formula  space group  case  theory  calculated band gap Eg [eV]  experimental value
NaCl  -  -0.8% uniaxial strain along [110]  PW91  5.20  unstrained NaCl (Fm-3m): band gap 8.9 eV
CaNi2Ge2  I4/mmm  -  DFT-LDA  0.00  -
tetragonal OsAl2  I4/mmm  -0.5% biaxial strain in the (110) plane  GW (G0W0 from PBEsol)  0.91  -
β-Sn  -  at 2 GPa  GGA-PBEsol  0.00  Sn (I41/amd) at ambient pressure: band gap 0 eV (a metal, no gap)
hcp Y  -  at 3 GPa  r2SCAN meta-GGA  0.00  Y (α, P63/mmc) at ambient pressure: band gap 0 eV (a metal, no gap)
Mg2Si  Fm-3m  +3% uniaxial strain along [001], other dimensions held  WC  0.18  unstrained Mg2Si (anti-fluorite, Fm-3m): band gap 0.78 eV
cubic LuAuSn  F-43m  -  WC  0.00  -
cubic BaCl2  -  -  GW (G0W0 from LDA)  7.83  -